DFT results

r2SCAN+U gives MnV2O5 (space group C2/c, No. 15) a largest atomic moment of 4.17 μB.
r2SCAN+U fit to orders, Monte Carlo gives ZnNi2Co2O5 (space group R-3m, No. 166) a Néel temperature by the fit to orders of 261 K.